Relaxed structures from a DFT study of the gas-phase oxidative addition Ir(Me-amd)(CO) + Si2H6 → Ir(Me-amd)(SiH3)2(CO); Me-amd: N,N'-dimethylacetamidinate

They can include metastable forms and fragments. Learned potentials proposed many of the starting structures.

A free molecule (5 C, 15 H, 1 Ir, 2 N, 1 O and 2 Si atoms, singlet), relaxed in ωB97X-D3(BJ):
26
pbc="F F F"
Ir -0.525 0.988 -0.137
C -1.86 -0.932 2.294
H -1.457 -1.372 3.222
H -2.474 -1.7 1.789
H -2.526 -0.107 2.582
N -0.808 -0.413 1.448
C 0.196 -1.164 0.997
C 0.419 -2.592 1.398
H 1.367 -2.983 1.011
H -0.405 -3.213 1.011
H 0.412 -2.681 2.494
N 0.928 -0.477 0.128
C 1.989 -1.021 -0.687
H 2.5 -0.191 -1.194
H 1.614 -1.711 -1.465
H 2.741 -1.551 -0.08
C -1.949 2.171 -0.199
O -2.821 2.914 -0.262
Si -0.469 0.998 -2.455
H 0.864 1.194 -3.098
H -1.409 1.936 -3.126
H -0.893 -0.396 -2.805
Si 0.876 2.757 -0.672
H 0.862 3.666 0.514
H 0.558 3.612 -1.854
H 2.271 2.268 -0.855
